{"compound": "In₅SbTe₉", "space_group": "P31m", "method": "rev-vdW-DF2", "ΔEf [eV per atom]": -0.2}
{"compound": "CdHg2Zn2Se5", "space_group": "R3m", "method": "DFT (r2SCAN)", "ΔEf [eV per atom]": -0.6}
{"compound": "Sr₂Ni₄Mg₃Zn₃", "space_group": "P6/mmm", "method": "PET-OMat-S (machine-learned potential)", "ΔEf [eV per atom]": -0.1}
{"compound": "MoPt₄S₆Se₄", "space_group": "P3m1", "method": "DFT (LDA)", "remark": "doubtful: it includes the strain energy of another functional's geometry", "ΔEf [eV per atom]": -0.5}